Calculated properties

1. amorphous Ni81Zr19: r²SCAN (remark: a learned potential made the glass) density 8.580 g/cm³, mean coordination 12.1, mean bond length 2.591 Å, formation energy -0.207 eV/atom
2. amorphous Si0.88Y0.12O0.292N1.099: r²SCAN (remark: a learned potential made the glass) static dielectric constant 9.07
3. amorphous Si0.88Sr0.12O1.231N0.433: r2SCAN with HSE06's shift (remark: a learned potential made the glass) theoretical Tauc gap 5.57 eV, refractive index at 633 nm 1.633
4. amorphous (ZrO2)0.925(Al2O3)0.075: r2SCAN with HSE06's shift (remark: a learned potential made the glass) theoretical Tauc gap 5.15 eV, refractive index at 633 nm 2.138
5. amorphous (Ta2O5)0.344(Sc2O3)0.295(HfO2)0.361: r2SCAN with HSE06's shift (remark: a learned potential made the glass) theoretical Tauc gap 4.91 eV, refractive index at 633 nm 2.111
6. amorphous Ge22Si9Te69: a learned potential density 5.030 g/cm³, number density 28.43 atoms/nm³, mean coordination 2.692
7. amorphous Si39Sr39Ta22 oxynitride with 37% N: a learned potential density 4.791 g/cm³, number density 66.07 atoms/nm³, mean coordination of the cations 5.357
8. amorphous Sn31Zn30Si24Ga15 oxide: r2SCAN+rVV10 (remark: a learned potential made the glass) density 5.055 g/cm³, Young's modulus 102 GPa, mean coordination of the cations 4.73, mean bond length 1.931 Å, formation energy -2.06 eV/atom
9. amorphous Si50Y32Al18 oxide: r2SCAN+rVV10 (remark: a learned potential made the glass) density 3.470 g/cm³, Young's modulus 95.2 GPa, mean coordination of the cations 4.94, mean bond length 1.957 Å, formation energy -3.30 eV/atom
10. amorphous Co56Hf18Fe12P14: r²SCAN (remark: a learned potential made the glass) density 9.939 g/cm³, mean coordination 12.1, mean bond length 2.613 Å, formation energy -0.264 eV/atom
11. amorphous Ga14Ge18As27Te33.6Se7.4: a learned potential density 5.086 g/cm³, number density 33.37 atoms/nm³, mean coordination 3.073
12. amorphous (HfO2)0.824(La2O3)0.094(Al2O3)0.082: r2SCAN+rVV10 (remark: a learned potential made the glass) density 8.157 g/cm³, Young's modulus 126 GPa, mean coordination of the cations 6.23, mean bond length 2.148 Å, formation energy -3.68 eV/atom
13. amorphous (TiO2)0.571(Al2O3)0.257(La2O3)0.171: r²SCAN (remark: a learned potential made the glass) static dielectric constant 18.4
14. amorphous (In2O3)0.295(Ga2O3)0.22(ZnO)0.288(WO3)0.197: r²SCAN (remark: a learned potential made the glass) static dielectric constant 14.8
15. amorphous (HfO2)0.724(SiO2)0.195(Bi2O3)0.081: r2SCAN with HSE06's shift (remark: a learned potential made the glass) theoretical Tauc gap 4.63 eV, refractive index at 633 nm 2.041
16. amorphous (GeO2)0.54(TiO2)0.46: r2SCAN+rVV10 (remark: a learned potential made the glass) density 3.833 g/cm³, Young's modulus 71.4 GPa, mean coordination of the cations 4.64, mean bond length 1.829 Å, formation energy -2.42 eV/atom